First-principles data

Calculations on wurtzite AlN with Ca on 33.3% of the cation sites and Ta on 16.7% of the cation sites (stress-free, one quasi-random Al24Ca16Ta8N48 cell, single domain) with DFT-LDA (remark: not checked against measurements) yield an elastic stiffness constant C11 of 192 GPa, an elastic stiffness constant C12 of 122 GPa, an elastic stiffness constant C13 of 92 GPa, an elastic stiffness constant C33 of 94 GPa and an elastic stiffness constant C44 of 71 GPa.
With GGA-PBEsol, we obtain for polar orthorhombic (Pca21) ZrO2 with Ca on 3.12% of the cation sites and compensating vacancies on 1.56% of the O sites ((001) film at -3% biaxial strain, one quasi-random Zr31CaO63 cell, single domain, axis 1 the long one and 3 along the polarization as counted from fluorite) (remark: not checked against measurements) an elastic stiffness constant C11 of 428 GPa, an elastic stiffness constant C22 of 359 GPa, an elastic stiffness constant C33 of 401 GPa, an elastic stiffness constant C23 of 154 GPa, an elastic stiffness constant C13 of 146 GPa and an elastic stiffness constant C12 of 212 GPa.
With r²SCAN+rVV10, we obtain for Y-doped, O-deficient Pca2_1 ZrO2 with Y on 6.25% of cation sites and O vacancies on 1.56% (charge-compensating) plus 3.12% (uncompensated) of the O sites (zero stress, single Zr30Y2O61 SQS, single domain, axis 1 ∥ long axis, axis 3 ∥ P (fluorite reference)) (remark: not checked against measurements) an elastic stiffness constant C11 of 348 GPa, an elastic stiffness constant C22 of 358 GPa, an elastic stiffness constant C33 of 347 GPa, an elastic stiffness constant C23 of 119 GPa, an elastic stiffness constant C13 of 113 GPa and an elastic stiffness constant C12 of 140 GPa.
With HSE, we obtain for wurtzite ZnO co-doped with Na (4.17% of cation sites) and B (4.17% of cation sites) (zero stress, one Zn44Na2B2O48 special quasirandom structure (SQS), single-domain) (remark: not checked against measurements) an elastic stiffness constant C11 of 205 GPa, an elastic stiffness constant C12 of 115 GPa, an elastic stiffness constant C13 of 101 GPa, an elastic stiffness constant C33 of 216 GPa and an elastic stiffness constant C44 of 43 GPa.
Calculations on wz-ZnO with a cation-site Be concentration of 8.33% ((0001) film, +1% biaxial strain, one Zn44Be4O48 SQS, single-domain) with r²SCAN+rVV10 (remark: not checked against measurements) yield an elastic stiffness constant C11 of 217 GPa, an elastic stiffness constant C12 of 127 GPa, an elastic stiffness constant C13 of 114 GPa, an elastic stiffness constant C33 of 215 GPa and an elastic stiffness constant C44 of 43 GPa.
Calculations on polar orthorhombic (Pca21) ZrO2 with Mg on 3.12% of the cation sites and compensating vacancies on 1.56% of the O sites ((111) film at +1% biaxial strain, one quasi-random Zr31MgO63 cell, single domain, axis 1 the long one and 3 along the polarization as counted from fluorite) with r²SCAN+rVV10 (remark: not checked against measurements) yield an elastic stiffness constant C11 of 318 GPa, an elastic stiffness constant C22 of 368 GPa, an elastic stiffness constant C33 of 370 GPa, an elastic stiffness constant C23 of 118 GPa, an elastic stiffness constant C13 of 92 GPa and an elastic stiffness constant C12 of 118 GPa.
Calculations on wurtzite GaN with In on 33.3% of the cation sites ((0001) film at -3% biaxial strain, one quasi-random Ga32In16N48 cell, single domain) with GGA-PBEsol (remark: not checked against measurements) yield an elastic stiffness constant C11 of 324 GPa, an elastic stiffness constant C12 of 155 GPa, an elastic stiffness constant C13 of 107 GPa, an elastic stiffness constant C33 of 371 GPa and an elastic stiffness constant C44 of 66 GPa.
Calculations on polar orthorhombic ZrO2 (space group Pca2_1) with 3.12% of the cations replaced by Sr and 3.12% by Mo (zero stress, single Zr30SrMoO64 SQS, single domain, axis 1 ∥ long axis, axis 3 ∥ P (fluorite reference)) with r²SCAN+rVV10 (remark: not checked against measurements) yield an elastic stiffness constant C11 of 318 GPa, an elastic stiffness constant C22 of 363 GPa, an elastic stiffness constant C33 of 348 GPa, an elastic stiffness constant C23 of 118 GPa, an elastic stiffness constant C13 of 91 GPa and an elastic stiffness constant C12 of 122 GPa.
With r²SCAN, we obtain for wz-ZnO with a cation-site Ca concentration of 8.33% ((0001) film, 0% biaxial strain, one Zn44Ca4O48 SQS, single-domain) (remark: not checked against measurements) an elastic stiffness constant C11 of 197 GPa, an elastic stiffness constant C12 of 124 GPa, an elastic stiffness constant C13 of 110 GPa, an elastic stiffness constant C33 of 185 GPa and an elastic stiffness constant C44 of 37 GPa.
With HSE, we obtain for wz-GaN with a cation-site Nd concentration of 25% (zero stress, one Ga36Nd12N48 special quasirandom structure (SQS), single-domain) (remark: not checked against measurements) an elastic stiffness constant C11 of 241 GPa, an elastic stiffness constant C12 of 116 GPa, an elastic stiffness constant C13 of 106 GPa, an elastic stiffness constant C33 of 256 GPa and an elastic stiffness constant C44 of 63 GPa.
With DFT-LDA, we obtain for wurtzite GaN co-doped with Be (16.7% of cation sites) and Si (16.7% of cation sites) (zero stress, one Ga32Be8Si8N48 special quasirandom structure (SQS), single-domain) (remark: not checked against measurements) an elastic stiffness constant C11 of 375 GPa, an elastic stiffness constant C12 of 128 GPa, an elastic stiffness constant C13 of 99 GPa, an elastic stiffness constant C33 of 421 GPa and an elastic stiffness constant C44 of 106 GPa.
With r²SCAN+rVV10, we obtain for Sr-substituted polar orthorhombic HfO2 with Sr on 3.12% of cation sites and 1.56% of the O sites vacant to compensate it ((001) thin film under -1% epitaxial strain, equal biaxial, one Hf31SrO63 SQS supercell, single-domain, Cartesian 1 along the longest lattice vector of the polar cell, 3 along +P with fluorite as the zero of polarization) (remark: not checked against measurements) an elastic stiffness constant C11 of 427 GPa, an elastic stiffness constant C22 of 394 GPa, an elastic stiffness constant C33 of 402 GPa, an elastic stiffness constant C23 of 135 GPa, an elastic stiffness constant C13 of 131 GPa and an elastic stiffness constant C12 of 174 GPa.
Calculations on wz-GaN with a cation-site In concentration of 8.33% ((0001) film, +3% biaxial strain, one Ga44In4N48 SQS, single-domain) with GGA-PBEsol (remark: not checked against measurements) yield an elastic stiffness constant C11 of 280 GPa, an elastic stiffness constant C12 of 84 GPa, an elastic stiffness constant C13 of 82 GPa, an elastic stiffness constant C33 of 305 GPa and an elastic stiffness constant C44 of 90 GPa.
Calculations on Mn-substituted polar orthorhombic Hf0.5Zr0.5O2 with Mn on 6.25% of cation sites and 3.12% of the O sites vacant to compensate it (zero stress, single Hf15Zr15Mn2O62 SQS, single domain, axis 1 ∥ long axis, axis 3 ∥ P (fluorite reference)) with HSE (remark: not checked against measurements) yield an elastic stiffness constant C11 of 334 GPa, an elastic stiffness constant C22 of 379 GPa, an elastic stiffness constant C33 of 387 GPa, an elastic stiffness constant C23 of 127 GPa, an elastic stiffness constant C13 of 102 GPa and an elastic stiffness constant C12 of 128 GPa.
Calculations on wurtzite AlN co-doped with Mg (12.5% of cation sites) and Zr (12.5% of cation sites) (zero stress, one Al36Mg6Zr6N48 special quasirandom structure (SQS), single-domain) with DFT-LDA (remark: not checked against measurements) yield an elastic stiffness constant C11 of 323 GPa, an elastic stiffness constant C12 of 149 GPa, an elastic stiffness constant C13 of 126 GPa, an elastic stiffness constant C33 of 232 GPa and an elastic stiffness constant C44 of 101 GPa.
With r²SCAN, we obtain for wurtzite Al0.83Sc0.17N with Gd on 8.33% of the cation sites (stress-free, one quasi-random Al36Sc8Gd4N48 cell, single domain) (remark: not checked against measurements) an elastic stiffness constant C11 of 305 GPa, an elastic stiffness constant C12 of 144 GPa, an elastic stiffness constant C13 of 122 GPa, an elastic stiffness constant C33 of 255 GPa and an elastic stiffness constant C44 of 96 GPa.